Crystal  Symmetry  Case  Functional  Remark  Result  lab value
K2Pd2Sn  Immm, No. 71  spin-orbit: if heavy  the Boltzmann equation for a metal (on r2SCAN's electron-phonon coupling, with PBEsol's spin-orbit correction)  -  phonon-limited resistivity at 300 K 28.89 μΩ cm; phonon-limited resistivity at 300 K along the best direction in r2SCAN, with any correction for spin-orbit coupling 14.54 μΩ cm; ratio of the highest to the lowest resistivity by direction in r2SCAN, with any correction for spin-orbit coupling 19.98; mean free path of electrons at 300 K in r2SCAN, with any correction for spin-orbit coupling 6.8 nm; Drude lifetime of the electrons at 300 K in r2SCAN, with any correction for spin-orbit coupling 9.3 fs; resistivity at 300 K of a square wire 8 nm wide in r2SCAN, with any correction for spin-orbit coupling 21.4 μΩ cm  -
Sr3SbN  P6_3/mmc, No. 194  -  a photodiode's simulation (drift-diffusion, with HSE06's gap and carriers and r2SCAN+rVV10's spectrum)  for evenly absorbed light, since the calculation absorbs none  photodiode bandwidth 4.23 GHz; saturation current density 1372.8 A/cm²  -
CuGaSeS  Pmm2  -  DD-r2SCANH with spin-orbit coupling  -  calculated band gap 1.26 eV  CuGaSeS (I-42d): optical gap 1.92 eV (temperature not clearly stated, probably 77 K, absorption)
Mg4CdSe5  P3m1  -  strained cells' levels (r2SCAN, without spin-orbit coupling)  -  electrons' deformation potential 3.1 eV  -
chalcopyrite MgSiAs2  -  -  Boltzmann equation in r2SCAN+rVV10  -  share of the lattice thermal conductivity that is tunnelling between modes at 300 K by the Boltzmann equation in r2SCAN 0.67 %; ratio of the best direction's lattice thermal conductivity to the worst's at 300 K by the Boltzmann equation in r2SCAN 1.01; lattice thermal conductivity in its worst direction at 300 K by the Boltzmann equation in r2SCAN 19.63 W/(m K); mean width of the phonons, as a share of their frequency, at 300 K by the Boltzmann equation in r2SCAN 0.54 %; mean lattice thermal conductivity in r2SCAN with dispersion forces at 300 K 19.7 W/(m K)  -
MgTi4N5  C2/m  spin-orbit: if heavy  isotropic Eliashberg theory in r2SCAN  -  superconducting temperature by isotropic Eliashberg theory 10.6 K  -
LaMg4Ni(102) slab  Pmma, No. 51  NM calculation  r2SCAN  -  surface energy 0.92 J/m²  -
orthorhombic WF6  -  -  r2SCAN+rVV10  -  shear modulus 10 GPa; Young's modulus 25 GPa  -